InGaN2 in P3m1, +1.2% biaxial strain in the (0001) plane / DFT-PBEsol (remark: doubtful: the gap is so narrow that the bands may be inverted) / electron effective mass 0.04 electron masses